Computed values

(11$\bar{2}$0)-oriented Hf$_2$S$_3$ surface [R$\bar{3}$], 9.1 Å thick film; r2SCAN; surface energy: 0.87 J/m2